With DFT (PBE), we obtain for the tin silicide Sn3Si (P3m1) a density of states within about 0.4 eV of the Fermi level of 0.141 states/eV per atom, a highest zone-centre vibration of the computed cell of 310.6 cm⁻¹ and an energy of mixing from Si and Sn in the P63/mmc structure of 119.1 meV/atom. Calculations on CdO (Fm-3m) with DFT (PBEsol) (remark: doubtful) yield a density of states within about 0.4 eV of the Fermi level of 0.054 states/eV per atom. With SCAN, we obtain for CrGe2Se2S (Immm) a density of states within about 0.4 eV of the Fermi level of 0.262 states/eV per atom, a spin polarisation near the Fermi level of 97.66 % and a largest spin moment on one atom of 3.819 μB. With DFT (PBEsol), we obtain for a Zn atom occupying an Al lattice site (Zn_Al) in Ru-Cu-Al compound RuCuAl4 (P4/mmm) (3.12% Zn-doped) a density of states within about 0.4 eV of the Fermi level of 0.366 states/eV per atom. With DFT (PBEsol), we obtain for a P atom occupying a C lattice site (P_C) (next to 3 Si) in Sn4Si4C5Ge3 (Pm) (20% P-doped) a density of states within about 0.4 eV of the Fermi level of 0.244 states/eV per atom. Calculations on AgCd (Pm-3m) with WC yield a density of states within about 0.4 eV of the Fermi level of 0.282 states/eV per atom. Calculations on a Zr atom occupying a Na lattice site (Zr_Na) in Na-Cu compound NaCu2 (Fd-3m) (substituted fraction x = 1/8) with DFT-LDA yield a density of states within about 0.4 eV of the Fermi level of 0.373 states/eV per atom. Calculations on Hf substituting for Zr in ZrMo2 (I41/amd) (under -0.8% of biaxial strain in the (001) plane, 1 in 8) with DFT (PBEsol) yield a density of states within about 0.4 eV of the Fermi level of 0.617 states/eV per atom. Calculations on a neutral Pt vacancy defect (Vac_Pt) (site 1 of 2) in platinum palladium nickel silicide PtPd2NiSi4 (Pm) (32-atom simulation cell) with vdW-DF2 yield a density of states within about 0.4 eV of the Fermi level of 0.294 states/eV per atom. With AM05, we obtain for Cd substituting for Al (site 2 of 2) in Al4Zr2C5 (R-3m) (8.33% Cd) a density of states within about 0.4 eV of the Fermi level of 0.194 states/eV per atom. With DFT (PBE), we obtain for Co4Ag5Sn3 (P3m1) a density of states within about 0.4 eV of the Fermi level of 0.765 states/eV per atom, a spin polarisation near the Fermi level of -50.68 % and a largest spin moment on one atom of 1.745 μB. With DFT (PBE), we obtain for B2 ScCu a density of states within about 0.4 eV of the Fermi level of 0.831 states/eV per atom. Calculations on Zn substituting for Au in Cd2AuAg (Fm-3m) (25% Zn) with DFT (r2SCAN) yield a density of states within about 0.4 eV of the Fermi level of 0.246 states/eV per atom. With DFT (r2SCAN), we obtain for the cobalt iridium nickel silicide CoIrNi2Si8 (R-3m) a density of states within about 0.4 eV of the Fermi level of 0.181 states/eV per atom, a shear modulus (Hill average) of 72.30 GPa, a Young's modulus (Hill average) of 191.0 GPa, an elastic constant C11 of 284.2 GPa, an elastic constant C12 of 127.1 GPa and an elastic constant C13 of 112.8 GPa. Calculations on S substituting for N (next to 3 V and 3 Zr) in ZrV2CN2 (P3m1) (25% S) with DFT (PBEsol) yield a density of states within about 0.4 eV of the Fermi level of 0.607 states/eV per atom. Calculations on Hf substituting for Nb in TaNbC2 (P4/mmm) (1 in 8) with LAK yield a density of states within about 0.4 eV of the Fermi level of 0.321 states/eV per atom.